| formula | system | functional | remark | result |
|---|---|---|---|---|
| bare W(110) | reaction Hf(NEtMe)4 → C12H31HfN4* + H* (by C-H scission; Hf(NEtMe)4 = tetrakis(ethylmethylamido)hafnium) at a full inhibitor layer of pyridine (bound by pyridine → C5H4N* + ½ H2; 4.7 per nm²), 1.48 nm² cell | r2SCAN+rVV10 | an unconfirmed saddle; the inhibitors move aside, over an unknown barrier | reacting C-H distance at the transition state 1.56 Å; reacting H-W distance at the transition state 1.84 Å; reacting C-W distance at the transition state 2.47 Å |
| clean Ru(0001) | reaction RuCp2 → C10H9Ru* + H* (by C-H scission; RuCp2 = bis(cyclopentadienyl)ruthenium) at a full inhibitor layer of acetic acid (bound by AcOH → C2H3O2* + ½ H2; 7.6 per nm²), less one molecule per cell,, A = 1.57 nm² per cell | r2SCAN+rVV10 | - | reacting C-H distance at the transition state 1.70 Å; reacting H-Ru distance at the transition state 1.63 Å; reacting C-Ru distance at the transition state 2.07 Å |